First-principles data

a Ga dangling bond (backed by three N) near the interface of SiO2 on the polar faces of GaN, 0.7 Å into the GaN from interface 1, the Ga face, (0001), of GaN against SiO2
functional: HISS
remark: one site in one model; one charge is only metastable; the same calculation in HSE06 failed its lab check on Si and SiC
E_t − E_v (0/-1), GaN: 4.41 eV

an N vacancy near the interface of Al2O3 on GaN(0001), 1.5 Å into the GaN from interface 1, the Ga face, (0001), of GaN against Al2O3, at a site bonded to 4 Ga
functional: r2SCAN meta-GGA
remark: one site in one model; the defect moves or rebonds away from this site; includes a wider rearrangement of the stack; not converged with the cell's size; the same calculation in HSE06 missed its lab check
E_t − E_v (+3/+1), GaN: 0.87 eV